Simulation summary

When the reaction Hf(NEtMe)4 → C12H31HfN4* + H* (by C-H scission; Hf(NEtMe)4 = tetrakis(ethylmethylamido)hafnium) at a full inhibitor layer of trimethoxy(propyl)silane (bound by Si(nPr)(OMe)3 → SiC6H15O3* + ½ H2; 1.9 per nm²), less one molecule per cell, on clean (0001) facet of Ru (1.57 nm² cell) is calculated with r2SCAN+rVV10, the Bader partial charge on the reacting Ru atom in the transition-state structure is 0.04 e, the Bader partial charge on the reacting C atom in the transition-state structure is 0.26 e and the Bader partial charge on the reacting H atom in the transition-state structure is -0.04 e.